With r²SCAN+rVV10, we obtain for a surface O atom (bonded to 2 Zr, and to Si of the adsorbate; 0.1 Å above the adsorbate-free surface's top heavy atom) beside intact adsorbed SiF4 on bare m-ZrO2(-111) surface (adsorption density 0.75 nm⁻²) (remark: at best metastable, as a reacted form is lower) a shortest O-Zr bond distance of 2.12 Å, a distance from O to its farthest bonded Zr neighbor of 2.26 Å and a d(O–Si_ads) of 1.64 Å.